When the (001) face of Ba1 Pd2 Sb2 [No. 139] (outermost layer a half layer of Ba, subsurface Sb) is calculated with r²SCAN+rVV10, the work function φ is 2.05 eV.
When aluminum at the hafnium position next to tantalum at the hafnium position (Al_Hf–Ta_Hf) in m-HfO₂ is calculated with r2SCAN meta-GGA, the (0/+) CTL above the VBM is -0.01 eV, the (−/0) CTL above the VBM is 4.13 eV and the (2−/−) CTL above the VBM is 4.56 eV.
We ran r²SCAN with HSE06 band edges on calcium at the sodium position (Ca_Na) in cubic antiperovskite Na₃OCl (remark: further charges may be stable) and found that its (0/+) CTL above the VBM is 3.56 eV and its (0/+) CTL below the CBM is 0.02 eV.
We ran r²SCAN with HSE06 band edges on fluorine at the oxygen position (F_O) in Ca1 Cl1 H1 O1 [No. 186] and found that its (−/+) CTL above the VBM is 4.02 eV and its (−/+) CTL below the CBM is 2.88 eV.
We ran r²SCAN+rVV10 with HSE06 band edges on zirconium at the bismuth position (Zr_Bi) in Bi1 Sb1 Te3 [No. 10] (remark: further charges may be stable) and found that its (0/+) CTL above the VBM is 0.63 eV and its (0/+) CTL below the CBM is 0.00 eV.
When the (001) surface of Hf(SeO3)2 [P21/c] (ending in Se (out of SeO) over O, O (out of SeO) and O, from the bulk band edges) is calculated with HSE06 hybrid DFT, the ionisation energy is 7.47 eV.
When sodium at the magnesium position next to hydrogen at an interstitial site (Na_Mg–Hᵢ) in Mg1 O1 is calculated with HSE06 hybrid DFT, the binding energy of the complex for Na_Mg′ + Hᵢ• -> (Na_Mg-Hᵢ)× (energy cost of separating the pair) is 0.83 eV and the binding energy of the complex for Na_Mg′ + Hᵢ′ -> (Na_Mg-Hᵢ)′′ (energy cost of separating the pair) is -0.28 eV.
We ran HSE06 hybrid DFT on O vacancy in C20H14O2 [P-1] and found that its (0/+) CTL above the VBM is 1.29 eV and its (0/+) CTL below the CBM is 2.29 eV.